First-principles data

formula  space group  system  functional  remark  result
TaNbZn4Tl2  #123  1/1 SL  MGGAC  -  electronic DOS in a window of about ±0.4 eV centered on the Fermi energy 0.262 states/eV per atom
Y2Ir2Zn  #71  -  PBEsol  -  electronic DOS in a window of about ±0.4 eV centered on the Fermi energy 0.524 states/eV per atom
Ta4ReWMnCr  #25  1/1 SL  r2SCAN+rVV10  -  electronic DOS in a window of about ±0.4 eV centered on the Fermi energy 0.563 states/eV per atom
Nb2MoRu4Ag  #123  -  LDA  -  electronic DOS in a window of about ±0.4 eV centered on the Fermi energy 0.827 states/eV per atom
VFeNi2  #123  -  TPSS  doubtful  electronic DOS in a window of about ±0.4 eV centered on the Fermi energy 0.703 states/eV per atom; electron spin polarization in an energy window around EF -81.25 %; maximum local spin moment 2.014 Bohr magnetons
BaCa2Zn2CdIn  #160  1/1 SL  PBEsol  -  electronic DOS in a window of about ±0.4 eV centered on the Fermi energy 0.682 states/eV per atom
HfNi4Hg  #216  -  PBEsol  -  electronic DOS in a window of about ±0.4 eV centered on the Fermi energy 0.722 states/eV per atom
Fe2PtPdSiGe  #99  1/1 SL  PBEsol  -  electronic DOS in a window of about ±0.4 eV centered on the Fermi energy 0.699 states/eV per atom; electron spin polarization in an energy window around EF -67.40 %; maximum local spin moment 1.857 Bohr magnetons; MCA energy (positive for easy-axis anisotropy) 0.240 meV atom⁻¹; uniaxial magnetocrystalline anisotropy constant Ku (positive for easy axis) 2.912 MJ/m³; orbital magnetic moment of the most magnetic element 0.047 Bohr magnetons
IrCo4  I4/m  -  MS-B86bl  -  electronic DOS in a window of about ±0.4 eV centered on the Fermi energy 0.968 states/eV per atom; electron spin polarization in an energy window around EF -31.78 %; maximum local spin moment 1.835 Bohr magnetons
CuAl5  #123  -  v2-sregTM  -  electronic DOS in a window of about ±0.4 eV centered on the Fermi energy 0.366 states/eV per atom
Cr4CoRh  Pmma  2 + 2 superlattice  TM  doubtful: the cells may be in different spin or electronic states, so their differences needn't come from the stated change  electronic DOS in a window of about ±0.4 eV centered on the Fermi energy 0.922 states/eV per atom
Ta2Nb2Mn3Fe  #25  2/2 SL  PBEsol  -  electronic DOS in a window of about ±0.4 eV centered on the Fermi energy 0.643 states/eV per atom; electron spin polarization in an energy window around EF 27.08 %; maximum local spin moment 0.838 Bohr magnetons
Co4Ag2AlSn  P4/mmm  1 + 1 superlattice  WC  -  electronic DOS in a window of about ±0.4 eV centered on the Fermi energy 0.976 states/eV per atom; electron spin polarization in an energy window around EF -43.19 %; maximum local spin moment 0.958 Bohr magnetons
CV2  #164  -  r2SCAN  doubtful: the average over energy may be far from the value at the Fermi level itself, and can even change the other way  electronic DOS in a window of about ±0.4 eV centered on the Fermi energy 0.525 states/eV per atom
HfZrNi2Au2Si4  P-4m2  2 + 2 superlattice  PBEsol  -  electronic DOS in a window of about ±0.4 eV centered on the Fermi energy 0.374 states/eV per atom
L12 SnNi3  -  -  PBEsol  -  electronic DOS in a window of about ±0.4 eV centered on the Fermi energy 0.850 states/eV per atom
Hf2CoSb  #11  -  BEEF-vdW  -  electronic DOS in a window of about ±0.4 eV centered on the Fermi energy 0.709 states/eV per atom
TaZn3  #187  -  HSE06  -  electronic DOS in a window of about ±0.4 eV centered on the Fermi energy 0.400 states/eV per atom
HfScRu  #51  2/2 SL  r2SCAN  -  electronic DOS in a window of about ±0.4 eV centered on the Fermi energy 0.736 states/eV per atom
Ti2CoAl2  I4mm  -  GAM  -  electronic DOS in a window of about ±0.4 eV centered on the Fermi energy 0.898 states/eV per atom
PdAu4  #71  -  M11-L  -  electronic DOS in a window of about ±0.4 eV centered on the Fermi energy 0.260 states/eV per atom
BaSrFeRuO6  R-3m  2 + 2 superlattice  PBEsol  -  electronic DOS in a window of about ±0.4 eV centered on the Fermi energy 0.532 states/eV per atom; electron spin polarization in an energy window around EF 40.51 %; maximum local spin moment 3.348 Bohr magnetons
MgTaAu2  #123  -  r2SCAN  -  electronic DOS in a window of about ±0.4 eV centered on the Fermi energy 0.523 states/eV per atom; Hill shear modulus 51.37 GPa; Hill Young's modulus EH 137.0 GPa; C11 192.2 GPa; C12 102.3 GPa; C13 121.4 GPa
TaTiSi2  Pmc21  2 + 2 superlattice  SCAN  -  electronic DOS in a window of about ±0.4 eV centered on the Fermi energy 0.481 states/eV per atom
C49 titanium disilicide  -  -  rVV10  -  electronic DOS in a window of about ±0.4 eV centered on the Fermi energy 0.293 states/eV per atom
La2VWN4  #123  1/1 SL  optB88-vdW  -  electronic DOS in a window of about ±0.4 eV centered on the Fermi energy 0.353 states/eV per atom
BaSr3In4P4  #107  -  SCAN+rVV10  -  electronic DOS in a window of about ±0.4 eV centered on the Fermi energy 0.252 states/eV per atom
TiPtPdAu  #119  -  OFR2  -  electronic DOS in a window of about ±0.4 eV centered on the Fermi energy 0.449 states/eV per atom
Ca2LiCdGa6  #115  1/1 SL  revTPSS  -  electronic DOS in a window of about ±0.4 eV centered on the Fermi energy 0.312 states/eV per atom
MgZnPb2Bi4  #123  2/2 SL  HSE06  -  electronic DOS in a window of about ±0.4 eV centered on the Fermi energy 0.444 states/eV per atom
AgAuIn4  P-6m2  3 + 3 superlattice  r2SCAN+SOC  doubtful: the k-mesh, or the interpolation on it, may be too coarse  electronic DOS in a window of about ±0.4 eV centered on the Fermi energy 0.308 states/eV per atom
HfZr3Ti3In  #187  1/1 SL  SCAN  -  electronic DOS in a window of about ±0.4 eV centered on the Fermi energy 1.083 states/eV per atom